DFT results

BiSbSeTe2, atomically thin sheet; LDA; electron affinity 4.63 eV
AsCoNiP [P-3m1, trigonal], 4 + 4 superlattice; PBE; volume 13.2 Å³ per atom
SSeSi, atomically thin sheet, two layers, turned 180°, Se over Si; PET-OMAD-S+D3(BJ) (machine-learned potential); binding energy of the two layers 0.520 J/m²
CdPb3Se2Te2 [Cm, monoclinic], 1 + 1 superlattice; LDA; hole mass (harmonic mean over directions) 0.136 m_e
LiAgF [C2/m], 2 + 2 superlattice; PBEsol; volume 13.9 Å³ per atom
Ruddlesden–Popper Li2Nb2O7Sr [I4/mmm, tetragonal]; PBEsol; mean electron effective mass 0.40 electron masses
As4PdPt [P-1, triclinic], 1 + 1 superlattice; PBEsol; mean distance from Pt to its 4 nearest neighbours 2.425 Å
GeO2SnSr6 [Pmma, orthorhombic], 2 + 2 superlattice; PBEsol; volume 25.7 Å³ per atom
CaBr2 (calcium dibromide) [Fm-3m, cubic]; HSE06; computed band gap 5.05 eV
BiSbSe3, sheet; r2SCAN+rVV10 (remark: doubtful); electron affinity 4.86 eV
CNNb2 [Pmm2, orthorhombic]; PBE; density of states within about 0.4 eV of the Fermi level 0.526 states/eV per atom
GePdPtSi [Pm, monoclinic], 1 + 1 superlattice; PBE; density of states within about 0.4 eV of the Fermi level 0.259 states/eV per atom